Computed values

compound; case; functional; remark; thermochemical threshold energy at 0 K [eV]
electron-impact fragmentation of Co(O)H2 gas into a rearranged Co(O)H⁺ cation and the atomic anion H⁻; -; r2SCAN-D4//ωB97X-D3(BJ); "not checked against measurements; a species has a lower, rearranged form; the neutral has a lower form"; 8.24
polar dissociation of an isolated POCl molecule to PO⁺ and Cl⁻ by electron impact; -; r2SCAN-D4//ωB97X-D3(BJ); not checked against measurements; 8.88
dissociative ionization of gaseous AlCl2(OH) by electron impact to give AlCl2 + OH⁺ + 2 e⁻; -; r2SCAN-D4//ωB97X-D3(BJ); not checked against measurements; 18.21
gas-phase dissociative ionization e⁻ + GeMeI → GeMe + I⁺ + 2 e⁻; -; ωB97M-V//ωB97X-D3(BJ); not checked against measurements; 13.12
gas-phase dissociative ionization e⁻ + ZnCl(acac) → Zn(acac) + Cl⁺ + 2 e⁻; acac: acetylacetonato; PBE0-D3(BJ)//ωB97X-D3(BJ); not checked against measurements; 17.52
gas-phase dissociative electron attachment e⁻ + (CH2SiH2)3 → C3H11Si3 (SMILES [CH]1[SiH2]C[SiH2]C[SiH2]1) + H⁻; parent molecule: 1,3,5-trisilacyclohexane; ωB97M-V//ωB97X-D3(BJ); not checked against measurements; 3.44
the gas-phase dissociative ionization e⁻ + InCl(PH3) → In(PH3) + Cl⁺ + 2 e⁻; -; PBE0-D3(BJ)//ωB97X-D3(BJ); not checked against measurements; 17.39
the gas-phase dissociative electron attachment e⁻ + GeH2(SiH3) → GeH(SiH3)⁻ + H; -; CCSD(T)//ωB97X-D3(BJ); not checked against measurements; 0.99
gas-phase ion-pair formation e⁻ + GaH2(OiPr) → GaH(OiPr)⁺ + H⁻ + e⁻; -; PBE0-D3(BJ)//ωB97X-D3(BJ); not checked against measurements; 9.44
gas-phase dissociative electron attachment e⁻ + CuCl(SMe2) → Cu(SMe2) + Cl⁻; -; ωB97M-V//ωB97X-D3(BJ); not checked against measurements; 1.41
gas-phase negative ion formation via e⁻ + ZrFCl → ZrF⁻ + Cl; -; ωB97M-V//ωB97X-D3(BJ); not checked against measurements; 4.33
the gas-phase dissociative electron attachment e⁻ + AlMe2Et → AlMe2 + C2H5⁻; -; CCSD(T)//ωB97X-D3(BJ); not checked against measurements; 3.53
the gas-phase ion-pair formation e⁻ + Ge(O)Me → GeMe⁺ + O⁻ + e⁻; -; r2SCAN-D4//ωB97X-D3(BJ); not checked against measurements; 10.51
dissociative electron attachment to gas-phase MoBr(CO) yielding Br⁻ and Mo(CO); -; B2GP-PLYP-D3(BJ)//ωB97X-D3(BJ); not checked against measurements; 1.09
gas-phase dissociative ionization e⁻ + IrCp(CO)(py) → IrCp(CO) + pyridine⁺ + 2 e⁻; py: pyridine; ωB97M-V//ωB97X-D3(BJ); "not checked against measurements; a ground state's spin is unsure"; 10.91
the gas-phase dissociative ionization e⁻ + GaF(OH)2 → GaF(OH)⁺ + OH + 2 e⁻; -; B2GP-PLYP-D3(BJ)//ωB97X-D3(BJ); not checked against measurements; 12.76